Task: estimate the r²SCAN result for the scandium silver vanadium selenide Sc3Ag3VSe8 (space group #166).
Answer: mean atomic volume 22.7 Å3/atom

Task: estimate the vdW-DF-C09 result for ZnHgSSe (space group P3m1) (-1.5% biaxial strain in the (10-10) plane).
Answer: lowest q = 0 optical phonon frequency ν_opt (minus sign if imaginary) 18.55 1/cm

Q: What does r²SCAN give for LiNi5 intermetallic (space group #155)?
A: The density ρ is 7.889 g/cm3, the mean distance to the closest neighbouring atom is 2.435 Å, the lattice constant a is 4.274 Å, the c lattice constant is 11.99 Å and the shortest Ni–X distance (X any atom) is 2.430 Å.

Task: estimate the r²SCAN result for Ni12AlBi3 (space group P4/mmm).
Answer: C33 223.3 GPa, C44 73.36 GPa, Poisson's ratio (Hill) 0.332, isotropic aggregate VP 4.802 km/s, shear sound speed (polycrystalline) 2.411 km/s and elastic Debye temperature θD 343.1 K

Task: estimate the r²SCAN result for the lanthanum iridium indium silicide La2Ir3InSi4 (space group #115) (at 1.5 GPa).
Answer: mean atomic volume 18.5 Å3/atom

Task: estimate the HSE result for Ag4TeO4S (space group #198) (at 5 GPa).
Answer: calculated smallest direct gap 2.106 eV

Q: What does vdW-DF2 give for MgY2Cu2 intermetallic (space group #127) (remark: doubtful: it includes the strain energy of another functional's geometry)?
A: The formation energy per atom is -0.31 eV/atom.

Q: What does GGA-PBEsol give for NaAuC2 (space group P4/mmm) (+1% biaxial strain in the (001) plane)?
A: The strain energy Es is 0.441 meV per atom and the average of the two in-plane principal stresses (tension taken as positive) is 0.510 GPa.

Q: What does r2SCAN+D3(BJ) give for InSe (indium monoselenide) (space group #12) (remark: doubtful: it relaxed to a cell whose proportions differ from the given one's by over 8%)?
A: The calculated Eg is 1.35 eV.
In the lab, InSe (phase not stated) shows a band gap of 1.25 eV.

Q: What does PBEsol+DMFT give for the ruthenium aluminum gallium boride Ru6Al2GaB6 (space group #12)?
A: The maximum dynamically screened moment of a d shell in the paramagnetic state is 0.068 Bohr magnetons, the maximum short-time (τ = 0) d-shell moment is 1.483 Bohr magnetons and the QP mass enhancement is 1.112.

Task: estimate the PET-OMat-S (machine-learned potential) result for Cd4Sn4Se7Te (space group Pmm2).
Answer: formation energy per atom -0.39 eV/atom

Task: estimate the SCAN result for Sn6GePb5 (space group #156).
Answer: electronic density of states near the Fermi level (within about 0.4 eV) 0.245 states/eV per atom

Task: estimate the GGA-PBEsol result for IrCo2AgAl4 intermetallic (space group #12) (C2/m order).
Answer: density ρ 8.433 g/cm3, mean distance to the closest neighbouring atom 2.520 Å, lattice constant a 7.344 Å, b-axis length 12.39 Å, c lattice constant 7.328 Å and lattice angle β of the conventional cell 111.3 deg

Task: estimate the LDA+U result for BaFeSeO6 (space group C2) (spins up-up-down-down).
Answer: highest spin magnetic moment among all atomic sites 3.275 Bohr magnetons

Task: estimate the SG4 result for La9Fe2Sn3 (space group P-3m1).
Answer: mean atomic volume 28.5 Å3/atom

Q: What does SCAN+rVV10 give for the rubidium rhenium hydride Rb3ReH6 (space group #225) (on the lattice of Cs3ReH6)?
A: The net magnetic moment μ is 0.20 μ_B/atom.

Task: estimate the HSE result for SrAg3Ga2 (space group P6/mmm).
Answer: formation energy per atom -0.24 eV/atom

Task: estimate the r2SCAN+rVV10 result for RhFe7 intermetallic (space group #225).
Answer: net magnetic moment μ 2.63 μ_B/atom

Task: estimate the GGA-PBEsol result for full-Heusler ZrCo2Ga (space group Fm-3m).
Answer: mean atomic volume 13.3 Å3/atom

Q: What does HSEsol give for BaSrPt2Pb6 intermetallic (space group #38)?
A: The electronic density of states near the Fermi level (within about 0.2 eV) is 0.360 states/eV per atom.

Task: estimate the GGA-PBEsol result for an ultrathin sheet of TiS2 (titanium disulfide).
Answer: lowest q = 0 optical phonon frequency ν_opt (minus sign if imaginary) 174.0 1/cm

Q: What does HSE12 give for MnRhCoSi (space group F-43m) (-3% biaxial strain in the (001) plane)?
A: The calculated Eg is 0.00 eV.

Q: What does MACE-MPA-0 (machine-learned potential) give for MoMnCo6 intermetallic (space group #187)?
A: The lowest q = 0 optical phonon frequency ν_opt (minus sign if imaginary) is 119.0 1/cm.

Q: What does HSE06+BSE give for MgGeO3 (space group P21/m)?
A: The binding energy of the lowest Q = 0 exciton is 0.898 eV, the spectral position of the lowest-energy bright exciton is 4.519 eV and the index of refraction at 589 nm (excitons included) is 1.762.
As measured, MgGeO3 (phase not stated) has a refractive index of 1.759 (at 589 nm, greatest principal value).